First-principles data

Crystal & System & Functional & Remark & Isotropic part of the ¹¹⁵In hyperfine interaction [MHz] & b(¹¹⁵In) (A∥ = a + 2b) [MHz] \\
\hline
c-diindium trioxide & C replacing O next to a H interstitial, charge 0, spin 1/2, about C1 symmetry, nucleus: In with 5 O at 2.15 to 2.26 Å, 1 C at 2.16 Å and 1 H at 2.41 Å, 2.16 Å from the atom with the most spin & DFT-HSE06 & this charge is never the stable one; the isotropic part lacks core polarization & -88.4 & 12.4 \\